Simulation summary

Formula & Space group & Method & Result \\
\hline
Ba$_{6}$BiSe$_{4}$ & Cmcm & r2SCAN+rVV10 & 4p orbital population per Se atom (occupied states) 5.5; occupied Se 4p band centre relative to E$_{F}$ -3.37 eV \\
La2MgTiO6 & P21/c & DFT (r2SCAN) & convex hull distance ΔE$_{hull}$ 0.0 meV atom⁻¹; cohesive energy 6.70 eV atom⁻¹; mass density 6.06 g/cc \\